Simulation summary

formula  space group  system  method  remark  result
low-density a-InGaZnO4 model with ρ = 4.75 g·cm⁻³  -  In atom (bonded to 6 O at 2.10 to 2.65 Å), defect-free, quenched sample 2  LAK on r²SCAN geometries  such values missed their lab check, which had only other elements; a learned potential made the glass  C_Q (e²qQ/h) of ¹¹⁵In 299 MHz
4H-SiC(0001) surface with one OH bonded to each topmost Si atom  -  O atom (in ClMoO2; bonded to Mo; accepting an H bond from O; one of 2 alike) of the adsorbed product of the step O-H* + MoO2Cl2 → O-MoO2Cl* + HCl, coverage 1.02 per nm²  r²SCAN ΔSCF on r²SCAN+rVV10 geometries  its lab check passed, but had no case like this; an idealized termination; the product may have lower forms; less sure, as electrons probably drifted into a level that the hole pulls down  E_B(O 1s) (adsorbate-free surface E_vac = 0, calibrated to one experimental line) 535.36 eV
the aqueous cleavage of the Si-O bond of Si(OH)3-OGa(OH)2(H2O) (a cluster model of a silicate of Ga) by HF2⁻  -  3 further explicit waters, etchant at 1 mol/L, associative path  ωB97M-V/SMD//B3LYP-D4  this method missed its lab check; the change with temperature is unreliable; the metal has fewer neighbors than in many solids, so may react far more easily than its film; the metal may hold too few waters; forms with a further bridge, which can be much lower, were left out  Gibbs free energy of activation ΔG‡ at 80 °C for the greatest climb from the reactants or any previously reached minimum 42.7 kJ mol⁻¹; log10 of the per-bond transition state theory rate in s⁻¹ at 80 °C in 1 M etchant 6.5
Nb (niobium metal)  Im-3m, cubic  Y on Nb's site at the top of the slip by 1/2[1-11] on (110)  r2SCAN meta-GGA  -  Bader charge of Y at the site nearest the fault plane 1.15 e; distance between yttrium and its closest atom, for Y on the site nearest the fault plane 2.935 Å; Bader charge on Y in the bulk-like region far from the fault 1.13 e; distance between Y and its closest neighboring atom, far from the fault 2.986 Å; relaxation volume at a bulk-like site far from the fault plane 9.3 Å3
SrIrGe3  I4mm, tetragonal  r2SCAN structure  r²SCAN + Boltzmann transport with a constant mean free path  not checked against measurements  orbital magnetoresistance with the field perpendicular to the current (three-axis average, field × mean free path = 100 T nm) 0.74 %; orbital magnetoresistance with the field perpendicular to the current (three-axis average, field × mean free path = 1000 T nm) 29 %; orbital Δρ_∥/ρ_0 averaged over three axes at Bℓ = 100 T·nm 0.30 %; orbital Δρ_∥/ρ_0 averaged over three axes at Bℓ = 1000 T·nm 11 %
amorphous In-Zn mixed oxide with a molar In-to-Zn ratio of 2:1  -  O atom (bonded to 4 In; 3.54 Å from the defect) at an O vacancy (charge 0; the missing O was bonded to 3 In; nearest metals In at 1.6 Å, In at 2.0 Å, In at 2.3 Å, In at 3.6 Å and In at 3.6 Å)  HSE06 on r²SCAN geometries  such values missed their lab check; a learned potential made the glass; it may ionize in a larger cell  ¹⁷O quadrupole coupling C_Q (eQV_zz/h) -2.23 MHz
reaction Rh(MeCp)(chd)(g) → Rh(s) + chd(g) + cyclo[C(CH2)CHCHCHCH](g) + 1/2 H2(g)  -  chd: 1,3-cyclohexadiene  RPBE//rev-vdW-DF2  this method missed its lab check, putting depositions too far uphill  reaction energy (electronic) 1.11 eV; ΔG_rxn (200 °C, each gas at 1 bar) -0.22 eV; ΔG_rxn (300 °C, each gas at 1 bar) -0.46 eV; ΔG_rxn (400 °C, each gas at 1 bar) -0.69 eV
diamond cubic Si  Fd-3m  interstitial C, charge -1, spin 1/2, about Cs symmetry, nucleus: Si with 1 C at 1.76 Å and 2 Si at 2.28 Å, with the most spin  HSE06 hybrid DFT  the isotropic part lacks core polarization  ²⁹Si principal hyperfine coupling constant (smallest in magnitude) -81.8 MHz; ²⁹Si principal hyperfine coupling constant (intermediate in magnitude) -82.2 MHz; silicon-29 hyperfine interaction along the principal axis of strongest coupling -208 MHz
the reaction CHNH2* → NH2* + CH* on Hf/N-terminated HfN(100)  -  -  RPBE//rev-vdW-DF2  not checked against measurements; the program warned about an electronic state  reaction energy for separately adsorbed reactants and products -0.49 eV
SiGe  F-43m, cubic  recoiling Ge atom, bonded to 4 Si, 144-atom cell at 0 K, kicked along [1 0.08 0.09], 55° from pointing at a bonded neighbour, on a line that passes 1.4 Å from the Si atom 4.4 Å ahead  r²SCAN molecular dynamics  -  max. PKA displacement (E_PKA = 6.91 eV) 1.69 Å; max. PKA displacement (E_PKA = 8.29 eV) 2.09 Å; max. PKA displacement (E_PKA = 9.95 eV) 2.62 Å; max. PKA displacement (E_PKA = 11.9 eV) 3.13 Å; max. PKA displacement (E_PKA = 14.3 eV) 3.51 Å; max. PKA displacement (E_PKA = 17.2 eV) 3.76 Å
rutile TiO2  -  (001) film strained 50% of the way to the lattice of SnO2, space group I-4  r²SCAN+rVV10  not checked against measurements; its symmetry isn't settled  O weight at the valence band maximum (VBM) 0.95; Ti weight at the valence band maximum (VBM) 0.05; Ti weight at the conduction band minimum (CBM) 0.96
wurtzite aluminium nitride  P63mc, hexagonal  Mg_Al-V_Al, in the lowest form on its migration path  DFT (PBEsol)  the pair may not be bound; a rival form or path lies close; not checked against measurements  algebraically smallest eigenvalue of P_ij, the elastic dipole tensor, in the -4 charge state with E_F at the valence-band edge (positive if the crystal expands) -13.0 eV; middle eigenvalue of the elastic dipole tensor, charge state -4, E_F at the valence band maximum (positive for lattice expansion) 33.0 eV; largest principal value of the elastic dipole tensor in charge state -4 with the Fermi level at the VBM (positive for lattice expansion) 33.7 eV
α-quartz silicon dioxide  -  Pd_i  HSE06 hybrid DFT  a lower state may be missing; less sure for a partly filled d or f shell; the host's gap may be too narrow; this method missed its lab check  (+2/+1) defect level above the top of the valence band 1.00 eV; (+2/+1) defect level below the bottom of the conduction band 6.82 eV; (+1/0) defect level above the top of the valence band 4.34 eV; (+1/0) defect level below the bottom of the conduction band 3.48 eV
ionizing electron–Ti(NH2)2 collision producing Ti(NH2) + NH2⁺ + 2e in the gas phase  -  -  CCSD(T)//ωB97X-D3(BJ)  not checked against measurements  minimum energy thermochemically required for the reaction at 0 K 15.33 eV
amorphous In-Ga-Zn-O (In:Ga:Zn = 1:1:2)  -  H atom (neighbours Ga at 1.66 Å (which has 4 O), In at 2.17 Å (4 O); nearest O at 2.38 and 2.51 Å) at an O vacancy holding one H (charge 0; as H on metal; the missing O was bonded to 2 Ga and 1 Zn; nearest metals Ga at 1.9 Å, Zn at 2.5 Å, Ga at 2.7 Å, Zn at 3.1 Å and Zn at 3.2 Å)  r2SCAN meta-GGA  a learned potential made the glass; this form is never the stable one in HSE06  s-like net spin within the atom's PAW radius 0.004 electrons
Mo  Im-3m  free-standing 0.63 nm thick (100) film, 4 atomic layers, 300 K, current along [011]  r2SCAN meta-GGA  not checked against measurements; magnetic here, unlike the bulk, perhaps spuriously; functionals differ widely on its moments  ballistic conductance normalised to width 9.03 G₀/nm; ballistic conductance normalised to cross-sectional area 1.11 ×10¹⁵ S/m²; (G_bal/A)/(G_bal/A)_bulk 0.964; σ/σ_bulk (same constant τ) 0.544; relative contribution of the majority spin channel to the total ballistic conductance 39 %
monoclinic HfO2(010) between TiN(001) electrodes with 3.7 more O per nm²  -  O atom (bonded to 1 Mg at 1.96 Å and 2 Hf at 1.96 to 2.06 Å; bonded to the added Mg; 4.2 Å into the monoclinic HfO2(010) from the electrode's outer plane) at Mg on Hf's site (3.2 Å into the monoclinic HfO2(010) from the electrode's outer plane) in a stack  LAK ΔSCF on r²SCAN geometries  atoms' shifts narrowly missed their lab check; one small model of the interface; the oxide's binding energies are probably too high  oxygen 1s photoelectron binding energy E_b below the Fermi level, calibrated to one experimental reference line 530.10 eV
gas-phase reaction Mg(acac)2(NHMe2) → Mg(acac)2 + HNMe2  -  acac: acetylacetonato  PBE0-D3(BJ)  -  length of the Mg-N bond to the dissociating ligand before dissociation 2.186 Å; sum of Wiberg-Mayer bond orders to the leaving ligand 0.12; relaxed force constant of the dissociating bond 74 N/m; net Bader charge on the leaving group in the reactant 0.03 e; vertical bond dissociation energy, electronic energy only 114 kJ mol⁻¹
a-HfO2 slab with 6.7 surface OH per nm²  -  reaction O-H* + Hf(MeCp)2Me(OMe) → O-Hf(MeCp)2(OMe)* + CH4 (Hf(MeCp)2Me(OMe) = methoxo(methyl)bis(methylcyclopentadienyl)hafnium) at a full inhibitor layer of butylphosphonic acid (bound by BuPO3H2 + OH* → PC4H10O3* + H2O; 3.3 per nm²), less one molecule per cell,, 1.19 nm² cell  r²SCAN+rVV10  an unconfirmed saddle; one patch of a glass that a learned potential made  q_Bader of the reacting O atom at the transition state -1.25 e; q_Bader of the reacting H atom at the transition state 0.42 e; q_Bader of the reacting Hf atom at the transition state 2.29 e; q_Bader of the reacting C atom at the transition state -0.49 e
amorphous In-Zn oxide (In:Zn = 1:3)  -  In atom (with a share of the trapped electrons; neighbours O at 2.11, 2.18, 2.21 and 2.28 Å; nearest metal In at 3.02 Å; 1.96 Å from the defect) at an O vacancy (charge 0; the missing O was bonded to 3 In and 1 Zn; nearest metals In at 2.0 Å, In at 2.0 Å, In at 2.7 Å, Zn at 2.7 Å and Zn at 2.9 Å)  HSE06 on r²SCAN geometries  such values missed their lab check, which had only other elements; a learned potential made the glass; it may ionize in a larger cell  C_Q (e²qQ/h) of ¹¹⁵In 232 MHz; η_Q 0.46
aqueous [Au(CH2N5)(H2O)]  -  linear, singlet, ligand bound by 1 ring N; ligand, in any protonation state: 5-aminotetrazolate  B3LYP-D4/C-PCM with no outer waters  -  largest harmonic vibrational wave number ν̃ 3780 1/cm
ZnEt2 adsorbed on fluorinated monoclinic ZrO2(-111), with 18.0 F per nm²  -  coverage 0.75 per nm², intact  ωB97M-V//r²SCAN+rVV10  not checked against measurements; the surface is metastable, as it has a lower form; a bond of the surface opens  adsorption energy (negative if bound) -0.64 eV
Pca2₁ HfO2 with 6.25% Ti on the cation sites  -  stress-free, one quasi-random Hf30Ti2O64 cell, lowest unconstrained path found for polarization reversal in 32 formula units  r²SCAN+rVV10  not checked against measurements  ferroelectric switching barrier 58.1 meV per formula unit
dissociative (e,2e) reaction of gas-phase LaH2(NH2) leading to neutral LaH(NH2) and the H⁺ ion  -  -  ωB97M-V//ωB97X-D3(BJ)  not checked against measurements  minimum energy thermochemically required for the reaction at 0 K 16.50 eV